Calculated properties

Q: What does PBEsol give for BaTaO₃ [Pm-3m]?
A: The bulk modulus is 196 GPa.

Task: estimate the PET-OMat-S (machine-learned potential) result for PtPdSi₂ [P2₁].
Answer: bulk modulus 158 GPa